68.7ZnO·28.7GeO$_{2}$·2.6Al$_{2}$O$_{3}$ glass by r2SCAN with HSE06's shift (remark: a learned potential made the glass) -> refractive index at 633 nm 1.909
33.3Al$_{2}$O$_{3}$·66.7SiO$_{2}$ glass by r2SCAN (remark: a learned potential made the glass) -> static dielectric constant 5.72
70B$_{2}$O$_{3}$·30Li$_{2}$O glass by r2SCAN+rVV10 (remark: a learned potential made the glass) -> mean bond length 1.615 Å, formation energy -2.52 eV/atom
amorphous Ge17Ag5Se50S28 by r2SCAN+rVV10 (remark: a learned potential made the glass) -> density 3.910 g/cm³, Young's modulus 15.7 GPa, mean coordination 2.53, mean bond length 2.353 Å, formation energy -0.0701 eV/atom